DFT results

Crystal & System & Method & Remark & Result \\
\hline
Mo(110) (clean surface) & MoO2Cl2 adsorbed on a full inhibitor layer of ethanol (bound by EtOH → C2H5O* + ½ H2; 5.9 per nm²), 1.54 nm² cell, gas at 10 Pa & transition-state theory on optB88-vdW//r2SCAN+rVV10 & not checked against measurements; it binds more strongly between the inhibitors; the adsorbed precursor is ionized, so this holds only at about one per cell; with estimated vibrations & log10 of the equilibrium fractional coverage by the intact molecule, ignoring reactions (400 °C) -4.1 \\
bare Ru(0001) & (1-ethyl-1,4-cyclohexadiene)(ethylbenzene)ruthenium adsorbed on a full inhibitor layer of butanethiol (bound by BuSH → C4H9S* + ½ H2; 5.7 per nm²), 1.57 nm² cell, gas at 10 Pa & transition-state theory on rev-vdW-DF2//r2SCAN+rVV10 & not checked against measurements; with estimated vibrations & log10 of the equilibrium fractional coverage by the intact molecule, ignoring reactions (250 °C) -11.2 \\
W(110) (clean surface) & bis(ethylbenzene)molybdenum adsorbed on a full inhibitor layer of aniline (bound by aniline → C6H6N* + ½ H2; 2.0 per nm²), 1.48 nm² cell, gas at 10 Pa & transition-state theory on optB88-vdW//r2SCAN+rVV10 & not checked against measurements; a structure isn't fully relaxed; with estimated vibrations & log10 of the equilibrium fractional coverage by the intact molecule, ignoring reactions (250 °C) -2.9 \\
amorphous HfO$_2$ with 6.7 OH/nm² & (3-aminopropyl)triethoxysilane adsorbed, 1.19 nm² cell, gas at 10 Pa & transition-state theory on r2SCAN+rVV10 & not checked against measurements; one patch of a glass that a learned potential made & log10 of the equilibrium fractional coverage by the intact molecule, ignoring reactions (250 °C) 0.0 \\
amorphous Si$_3$N$_4$ with 4.3 NH$_2$ and 4.3 NH per 100 Å² of surface & HfCl4 adsorbed on a full inhibitor layer of methanesulfonic acid (bound by MeSO3H + NH2* → CH3SO3* + NH3; 3.4 per nm²), less one molecule per cell,, 1.16 nm² cell, gas at 10 Pa & transition-state theory on rev-vdW-DF2//r2SCAN+rVV10 & not checked against measurements; a better pose may have been missed; one patch of a glass that a learned potential made; the slab has a lower form; with estimated vibrations & log10 of the equilibrium fractional coverage by the intact molecule, ignoring reactions (250 °C) -3.8 \\
clean TiN(100) & MoF6 adsorbed on a full inhibitor layer of ethanol (bound by EtOH → C2H5O* + ½ H2; 6.7 per nm²), less one molecule per cell,, 1.78 nm² cell, gas at 10 Pa & transition-state theory on r2SCAN+rVV10 & not checked against measurements; with estimated vibrations & log10 of the equilibrium fractional coverage by the intact molecule, ignoring reactions (400 °C) 0.0 \\
Cu(111) (clean surface) & tricarbonyl(1,3-cyclohexadiene)ruthenium adsorbed, 0.88 nm² cell, gas at 10 Pa & transition-state theory on optB88-vdW//r2SCAN+rVV10 & not checked against measurements; a lower, reacted state exists & log10 of the equilibrium fractional coverage by the intact molecule, ignoring reactions (250 °C) -8.4 \\
α-cristobalite SiO$_2$(101) with a surface Si-H density of 4.9 nm⁻² & (dimethylamino)trimethylsilane adsorbed, 1.63 nm² cell, gas at 10 Pa & transition-state theory on ωB97M-V//r2SCAN+rVV10 & not checked against measurements & log10 of the equilibrium fractional coverage by the intact molecule, ignoring reactions (250 °C) -9.0 \\
amorphous Al$_2$O$_3$ with 7.2 OH/nm² & WOCl4 adsorbed, 1.11 nm² cell, gas at 10 Pa & transition-state theory on r2SCAN+rVV10 & not checked against measurements; includes a surface proton's move; one patch of a glass that a learned potential made; the slab has a lower form & log10 of the equilibrium fractional coverage by the intact molecule, ignoring reactions (250 °C) 0.0 \\
OH-covered wurtzite CoO(0001) (5.7 bridging OH/nm²) as a model for the native oxide on Co & MoCl5 adsorbed on a full inhibitor layer of acetylacetone (enol) (bound by Hacac + OH* → C5H7O2* + H2O; 2.8 per nm²), 1.40 nm² cell, gas at 10 Pa & transition-state theory on HSE06-D3(BJ)//r2SCAN+rVV10 & not checked against measurements; a surface atom is drawn up, over an unknown barrier; with estimated vibrations & log10 of the equilibrium fractional coverage by the intact molecule, ignoring reactions (400 °C) 0.0 \\
bare Co(0001) & tricarbonyl(trimethylenemethane)ruthenium adsorbed on a full inhibitor layer of butanethiol (bound by BuSH → C4H9S* + ½ H2; 6.1 per nm²), 1.47 nm² cell, gas at 10 Pa & transition-state theory on rev-vdW-DF2//r2SCAN+rVV10 & not checked against measurements; with estimated vibrations & log10 of the equilibrium fractional coverage by the intact molecule, ignoring reactions (250 °C) -12.3 \\
amorphous TiO$_2$ with 4.1 OH/nm² & tetrakis(dimethylamido)titanium adsorbed on a full inhibitor layer of (dimethylamino)trimethylsilane (bound by SiMe3(NMe2) + H* → SiC3H9* + C2H7N; 3.4 per nm²), less one molecule per cell,, 1.46 nm² cell, gas at 10 Pa & transition-state theory on HSE06-D3(BJ)//r2SCAN+rVV10 & not checked against measurements; one patch of a glass that a learned potential made; with estimated vibrations & log10 of the equilibrium fractional coverage by the intact molecule, ignoring reactions (250 °C) -7.2 \\
hydroxylated m-ZrO$_2$($\bar{1}$11) with 4.5 × 10¹⁴ bridging OH/cm² & MoCl5 adsorbed on a full inhibitor layer of trimethoxy(propyl)silane (bound by Si(nPr)(OMe)3 + H* → SiC5H13O2* + CH4O; 2.3 per nm²), 1.33 nm² cell, gas at 10 Pa & transition-state theory on rev-vdW-DF2//r2SCAN+rVV10 & not checked against measurements; with estimated vibrations & log10 of the equilibrium fractional coverage by the intact molecule, ignoring reactions (400 °C) -10.6 \\
Cu2O(100) with 5.6 bridging OH per nm² (a model of copper's native oxide) & H2O adsorbed on a full inhibitor layer of butylphosphonic acid (bound by BuPO3H2 + OH* → PC4H10O3* + H2O; 5.6 per nm²), 1.43 nm² cell, gas at 10 Pa & transition-state theory on r2SCAN+rVV10 & this method missed its lab check on layers' densities and losses & log10 of the equilibrium fractional coverage by the intact molecule, ignoring reactions (250 °C) -8.3 \\
bare TiSi$_2$(001) in the C54 phase & butylphosphonic acid adsorbed, 1.57 nm² cell, gas at 10 Pa & transition-state theory on r2SCAN+rVV10 & not checked against measurements; the slab has a lower form & log10 of the equilibrium fractional coverage by the intact molecule, ignoring reactions (250 °C) 0.0 \\
4H-SiC(0001) surface with one OH group bonded to each topmost Si & MoF6 adsorbed, 0.98 nm² cell, gas at 10 Pa & transition-state theory on optB88-vdW//r2SCAN+rVV10 & not checked against measurements; an electron probably moves on adsorption; on the hexagonally stacked one of this polytype's two terraces & log10 of the equilibrium fractional coverage by the intact molecule, ignoring reactions (250 °C) -7.8 \\
amorphous WO3 with 4.1 OH per nm² (a model of tungsten's native oxide) & (1,3-cyclohexadiene)(p-cymene)ruthenium adsorbed, 1.46 nm² cell, gas at 10 Pa & transition-state theory on rev-vdW-DF2//r2SCAN+rVV10 & not checked against measurements; an electron probably moves on adsorption; one patch of a glass that a learned potential made; the adsorbed molecule is an ion & log10 of the equilibrium fractional coverage by the intact molecule, ignoring reactions (250 °C) -5.9 \\
amorphous Ta$_2$O$_5$ with 4.7 OH/nm² & tetrakis(dimethylamido)hafnium adsorbed on a full inhibitor layer of acetic acid (bound by AcOH + OH* → C2H3O2* + H2O; 3.9 per nm²), 1.27 nm² cell, gas at 10 Pa & transition-state theory on rev-vdW-DF2//r2SCAN+rVV10 & not checked against measurements; one patch of a glass that a learned potential made; the slab has a lower form; with estimated vibrations & log10 of the equilibrium fractional coverage by the intact molecule, ignoring reactions (250 °C) -13.5 \\
silicon (100) surface, 2×1 dimer reconstruction, with one hydrogen atom on each dimer atom & PH3 adsorbed, 1.18 nm² cell, gas at 10 Pa & transition-state theory on r2SCAN+rVV10 & not checked against measurements & log10 of the equilibrium fractional coverage by the intact molecule, ignoring reactions (250 °C) -8.9 \\